Calculated properties

At the scalar-relativistic r²SCAN level, a two-atom system of uncharged Ca and Nb in free space (interaction energy as a fraction of the bare internuclear repulsion, lowest state identified) (remark: not checked against measurements) shows a screening function Φ(R = 1.2 Å) of 0.00539, a screening function Φ(R = 1.3 Å) of 0.00385, a screening function Φ(R = 1.4 Å) of 0.00270, a screening function Φ(R = 1.5 Å) of 0.00185, a screening function Φ(R = 1.6 Å) of 0.00125 and a screening function Φ(R = 1.8 Å) of 0.000535. At the scalar-relativistic r²SCAN level, a two-atom system of uncharged Ti and V in free space (interaction energy as a fraction of the bare internuclear repulsion, lowest state identified) (remark: not checked against measurements) shows a screening function Φ(R = 0.2 Å) of 0.263, a screening function Φ(R = 0.25 Å) of 0.205, a screening function Φ(R = 0.3 Å) of 0.159, a screening function Φ(R = 0.35 Å) of 0.124, a screening function Φ(R = 0.4 Å) of 0.0989 and a screening function Φ(R = 0.45 Å) of 0.0803. According to scalar-relativistic r²SCAN, a two-atom system of uncharged Cr and Co in free space (interaction energy as a fraction of the bare internuclear repulsion, lowest state identified) (remark: not checked against measurements; r2SCAN's free Co atom has a configuration that isn't the lowest in CCSD(T)) has a screening function Φ(R = 1.4 Å) of 0.000759, a screening function Φ(R = 1.5 Å) of 0.000426, a screening function Φ(R = 1.6 Å) of 0.000227, a screening function Φ(R = 1.8 Å) of -1.24e-05 and a screening function Φ(R = 2 Å) of -0.000197. At the scalar-relativistic r²SCAN level, an isolated pair of neutral As and Sn atoms (lowest electronic state found, the interaction energy over the bare nuclei's repulsion) (remark: not checked against measurements) shows a screening function Φ(R = 0.7 Å) of 0.0236, a screening function Φ(R = 0.8 Å) of 0.0165, a screening function Φ(R = 0.9 Å) of 0.0113, a screening function Φ(R = 1 Å) of 0.00772, a screening function Φ(R = 1.1 Å) of 0.00532 and a screening function Φ(R = 1.2 Å) of 0.00370. At the scalar-relativistic r²SCAN level, a two-atom system of uncharged Kr and Re in free space (interaction energy as a fraction of the bare internuclear repulsion, lowest state identified) (remark: not checked against measurements; lacks spin-orbit coupling, which matters here) shows a screening function Φ(R = 1.8 Å) of 0.000409, a screening function Φ(R = 2 Å) of 0.000229, a screening function Φ(R = 2.2 Å) of 0.000127, a screening function Φ(R = 2.4 Å) of 7.46e-05, a screening function Φ(R = 2.6 Å) of 4.58e-05 and a screening function Φ(R = 2.8 Å) of 2.88e-05. According to scalar-relativistic r²SCAN, an isolated pair of neutral Li and Sb atoms (lowest electronic state found, the interaction energy over the bare nuclei's repulsion) (remark: not checked against measurements) has a screening function Φ(R = 0.1 Å) of 0.463, a screening function Φ(R = 0.125 Å) of 0.399, a screening function Φ(R = 0.15 Å) of 0.350, a screening function Φ(R = 0.2 Å) of 0.278, a screening function Φ(R = 0.25 Å) of 0.222 and a screening function Φ(R = 0.3 Å) of 0.177. According to scalar-relativistic r²SCAN, a two-atom system of uncharged Tc and Hf in free space (interaction energy as a fraction of the bare internuclear repulsion, lowest state identified) (remark: not checked against measurements) has a screening function Φ(R = 0.8 Å) of 0.0107, a screening function Φ(R = 0.9 Å) of 0.00707 and a screening function Φ(R = 1 Å) of 0.00463. According to scalar-relativistic r²SCAN, a two-atom system of uncharged Si and Hf in free space (interaction energy as a fraction of the bare internuclear repulsion, lowest state identified) (remark: not checked against measurements) has a screening function Φ(R = 0.25 Å) of 0.163, a screening function Φ(R = 0.3 Å) of 0.124, a screening function Φ(R = 0.35 Å) of 0.0965, a screening function Φ(R = 0.4 Å) of 0.0767, a screening function Φ(R = 0.45 Å) of 0.0615 and a screening function Φ(R = 0.5 Å) of 0.0494. At the scalar-relativistic r²SCAN level, a two-atom system of uncharged Ru and Sn in free space (interaction energy as a fraction of the bare internuclear repulsion, lowest state identified) (remark: not checked against measurements) shows a screening function Φ(R = 0.35 Å) of 0.0946, a screening function Φ(R = 0.4 Å) of 0.0743, a screening function Φ(R = 0.45 Å) of 0.0601, a screening function Φ(R = 0.5 Å) of 0.0496, a screening function Φ(R = 0.6 Å) of 0.0340 and a screening function Φ(R = 0.7 Å) of 0.0227. At the scalar-relativistic r²SCAN level, an isolated pair of neutral Y and Tc atoms (lowest electronic state found, the interaction energy over the bare nuclei's repulsion) (remark: not checked against measurements; r2SCAN's free Tc atom has a configuration that isn't the lowest in CCSD(T)) shows a screening function Φ(R = 1.6 Å) of 0.000349, a screening function Φ(R = 1.8 Å) of -5.58e-05 and a screening function Φ(R = 2 Å) of -0.000204. At the scalar-relativistic r²SCAN level, an isolated pair of neutral In and Au atoms (lowest electronic state found, the interaction energy over the bare nuclei's repulsion) (remark: not checked against measurements) shows a screening function Φ(R = 0.4 Å) of 0.0608, a screening function Φ(R = 0.45 Å) of 0.0476, a screening function Φ(R = 0.5 Å) of 0.0381, a screening function Φ(R = 0.6 Å) of 0.0254, a screening function Φ(R = 0.7 Å) of 0.0171 and a screening function Φ(R = 0.8 Å) of 0.0116. At the scalar-relativistic r²SCAN level, an isolated pair of neutral Na and Ge atoms (lowest electronic state found, the interaction energy over the bare nuclei's repulsion) (remark: not checked against measurements) shows a screening function Φ(R = 1 Å) of 0.0111, a screening function Φ(R = 1.1 Å) of 0.00787, a screening function Φ(R = 1.2 Å) of 0.00573, a screening function Φ(R = 1.3 Å) of 0.00426, a screening function Φ(R = 1.4 Å) of 0.00320 and a screening function Φ(R = 1.5 Å) of 0.00239. According to scalar-relativistic r²SCAN, a two-atom system of uncharged Se and La in free space (interaction energy as a fraction of the bare internuclear repulsion, lowest state identified) (remark: not checked against measurements; r2SCAN's free La atom has a configuration that isn't the lowest in CCSD(T)) has a screening function Φ(R = 1.1 Å) of 0.00599, a screening function Φ(R = 1.2 Å) of 0.00442, a screening function Φ(R = 1.3 Å) of 0.00322, a screening function Φ(R = 1.4 Å) of 0.00232, a screening function Φ(R = 1.5 Å) of 0.00162 and a screening function Φ(R = 1.6 Å) of 0.00108. At the scalar-relativistic r²SCAN level, an isolated pair of neutral As and Xe atoms (lowest electronic state found, the interaction energy over the bare nuclei's repulsion) (remark: not checked against measurements) shows a screening function Φ(R = 2.2 Å) of 0.000247, a screening function Φ(R = 2.4 Å) of 0.000171, a screening function Φ(R = 2.6 Å) of 0.000147, a screening function Φ(R = 2.8 Å) of 8.77e-05, a screening function Φ(R = 3 Å) of 5.13e-05 and a screening function Φ(R = 3.25 Å) of 2.49e-05. At the scalar-relativistic r²SCAN level, an isolated pair of neutral Li and Tc atoms (lowest electronic state found, the interaction energy over the bare nuclei's repulsion) (remark: not checked against measurements; r2SCAN's free Tc atom has a configuration that isn't the lowest in CCSD(T)) shows a screening function Φ(R = 2 Å) of -0.000420 and a screening function Φ(R = 2.2 Å) of -0.00108. At the scalar-relativistic r²SCAN level, a two-atom system of uncharged Sb and W in free space (interaction energy as a fraction of the bare internuclear repulsion, lowest state identified) (remark: not checked against measurements) shows a screening function Φ(R = 0.4 Å) of 0.0608, a screening function Φ(R = 0.45 Å) of 0.0472, a screening function Φ(R = 0.5 Å) of 0.0374, a screening function Φ(R = 0.6 Å) of 0.0245, a screening function Φ(R = 0.7 Å) of 0.0163 and a screening function Φ(R = 0.8 Å) of 0.0110. At the scalar-relativistic r²SCAN level, an isolated pair of neutral Cu and Kr atoms (lowest electronic state found, the interaction energy over the bare nuclei's repulsion) (remark: not checked against measurements) shows a screening function Φ(R = 2 Å) of 0.000133, a screening function Φ(R = 2.2 Å) of 5.03e-05, a screening function Φ(R = 2.4 Å) of 1.65e-05 and a screening function Φ(R = 2.6 Å) of 3.11e-06. According to scalar-relativistic r²SCAN, a two-atom system of uncharged Zn and Ga in free space (interaction energy as a fraction of the bare internuclear repulsion, lowest state identified) (remark: not checked against measurements) has a screening function Φ(R = 1.2 Å) of 0.00346, a screening function Φ(R = 1.3 Å) of 0.00239, a screening function Φ(R = 1.4 Å) of 0.00168, a screening function Φ(R = 1.5 Å) of 0.00117, a screening function Φ(R = 1.6 Å) of 0.000795 and a screening function Φ(R = 1.8 Å) of 0.000334. According to scalar-relativistic r²SCAN, a two-atom system of uncharged O and Ru in free space (interaction energy as a fraction of the bare internuclear repulsion, lowest state identified) (remark: not checked against measurements) has a screening function Φ(R = 1 Å) of 0.00647, a screening function Φ(R = 1.1 Å) of 0.00355, a screening function Φ(R = 1.2 Å) of 0.00160, a screening function Φ(R = 1.3 Å) of 0.000313, a screening function Φ(R = 1.4 Å) of -0.000580 and a screening function Φ(R = 1.5 Å) of -0.00121. At the scalar-relativistic r²SCAN level, a two-atom system of uncharged Mg and Ca in free space (interaction energy as a fraction of the bare internuclear repulsion, lowest state identified) (remark: not checked against measurements) shows a screening function Φ(R = 1.5 Å) of 0.00549, a screening function Φ(R = 1.6 Å) of 0.00436, a screening function Φ(R = 1.8 Å) of 0.00295, a screening function Φ(R = 2 Å) of 0.00212, a screening function Φ(R = 2.2 Å) of 0.00156 and a screening function Φ(R = 2.4 Å) of 0.00103. At the scalar-relativistic r²SCAN level, a two-atom system of uncharged Fe and In in free space (interaction energy as a fraction of the bare internuclear repulsion, lowest state identified) (remark: not checked against measurements) shows a screening function Φ(R = 1.3 Å) of 0.00298, a screening function Φ(R = 1.4 Å) of 0.00206, a screening function Φ(R = 1.5 Å) of 0.00140, a screening function Φ(R = 1.6 Å) of 0.000927, a screening function Φ(R = 1.8 Å) of 0.000361 and a screening function Φ(R = 2 Å) of 5.02e-05. According to scalar-relativistic r²SCAN, an isolated pair of neutral Se and Lu atoms (lowest electronic state found, the interaction energy over the bare nuclei's repulsion) (remark: not checked against measurements) has a screening function Φ(R = 0.35 Å) of 0.0840, a screening function Φ(R = 0.4 Å) of 0.0650, a screening function Φ(R = 0.45 Å) of 0.0513, a screening function Φ(R = 0.5 Å) of 0.0410, a screening function Φ(R = 0.6 Å) of 0.0262 and a screening function Φ(R = 0.7 Å) of 0.0168. According to scalar-relativistic r²SCAN, a two-atom system of uncharged Na and Mo in free space (interaction energy as a fraction of the bare internuclear repulsion, lowest state identified) (remark: not checked against measurements) has a screening function Φ(R = 0.5 Å) of 0.0703, a screening function Φ(R = 0.6 Å) of 0.0465, a screening function Φ(R = 0.7 Å) of 0.0316, a screening function Φ(R = 0.8 Å) of 0.0227, a screening function Φ(R = 0.9 Å) of 0.0169 and a screening function Φ(R = 1 Å) of 0.0128. According to scalar-relativistic r²SCAN, a two-atom system of uncharged Al and Sn in free space (interaction energy as a fraction of the bare internuclear repulsion, lowest state identified) (remark: not checked against measurements) has a screening function Φ(R = 2 Å) of 7.59e-05, a screening function Φ(R = 2.2 Å) of -0.000314 and a screening function Φ(R = 2.4 Å) of -0.000549.